First-principles data

GaScMg (space group P31m) by r2SCAN+SOC -> electronic density of states near the Fermi level (within about 0.4 eV) 0.368 states/eV per atom
Ca2Ru3CoB4 (space group P-4m2), C substituting for B (next to 4 Ru), 1 in 16 by GGA-PBEsol -> electronic density of states near the Fermi level (within about 0.4 eV) 0.481 states/eV per atom
SnAgPd2 (space group P4/mmm), Vac_{Ag}^0 center, 32-site supercell by r²SCAN (remark: doubtful: it relaxed to a cell whose proportions differ from the given one's by over 8%) -> electronic density of states near the Fermi level (within about 0.4 eV) 0.420 states/eV per atom
NbTeS (space group P2/m) by LAK -> electronic density of states near the Fermi level (within about 0.4 eV) 0.495 states/eV per atom
Cd2Zn2Y2Mg (space group C2/m) by LDA -> electronic density of states near the Fermi level (within about 0.4 eV) 0.618 states/eV per atom
GaCoY (space group P31m) by BEEF-vdW -> electronic density of states near the Fermi level (within about 0.4 eV) 0.864 states/eV per atom
Zn2TiMg (space group P4/mmm), Ti_{Zn}^0 center, 32-site supercell by r2SCAN+rVV10 -> electronic density of states near the Fermi level (within about 0.4 eV) 0.619 states/eV per atom
AlB2-type TaB2 by HSEsol+SOC -> electronic density of states near the Fermi level (within about 0.4 eV) 0.287 states/eV per atom
Sn2AsTe (space group P-3m1), Vac_{Sn}^0 center (next to 6 Te), 36-site supercell by GGA-PBEsol -> electronic density of states near the Fermi level (within about 0.4 eV) 0.449 states/eV per atom
Al5RuTi (space group P4/mmm), Hf_{Ti} center, 1 out of 4 by HSE -> electronic density of states near the Fermi level (within about 0.4 eV) 0.313 states/eV per atom
Ti4NiCu (space group P4/mmm) by HSE -> electronic density of states near the Fermi level (within about 0.4 eV) 0.488 states/eV per atom
Al2Ta3Zr3C4 (space group P3m1) by r²SCAN -> electronic density of states near the Fermi level (within about 0.4 eV) 0.306 states/eV per atom